At the r2SCAN level, Fe13La3B2 (space group P6/mmm, hexagonal) shows a magnetization M of 1.62 μB per atom.